First-principles data

When TiPbCl$_3$I$_3$ (space group P3, trigonal) is calculated with PET-OMat-S+D3(BJ) (machine-learned potential), the polycrystalline shear modulus in the Voigt-Reuss-Hill approximation is 3.79 GPa, the E$_{VRH}$ is 9.88 GPa, the elastic constant C$_{11}$ is 18.54 GPa, the elastic constant C$_{12}$ is 7.25 GPa, the elastic constant C$_{13}$ is 1.87 GPa and the elastic constant C$_{33}$ is 17.51 GPa.